| Compound | Space group | Case | experiment | Functional | Result |
|---|---|---|---|---|---|
| CoCu | P3m1 | at a pressure of 2 GPa | - | GGA-PBEsol | lattice parameter a 2.467 Å; length of lattice vector c 8.154 Å; D_calc 9.466 g/cm^3; average distance from each atom to its closest neighbor 2.422 Å; ⟨d⟩ from the Co site to its 12 NNs 2.458 Å |
| PdSe2 | P2_1/c | -1% isotropic strain within the (010) plane | unstrained PdSe2 (distorted pyrite-type orthorhombic, Pbca): density = 6.77 g/cm³ | rVV10 | lattice parameter a 4.212 Å; unit cell dimension b 5.934 Å; length of lattice vector c 5.982 Å; D_calc 6.524 g/cm^3; average distance from each atom to its closest neighbor 2.471 Å; shortest Pd–neighbor distance in the first coordination shell 2.503 Å |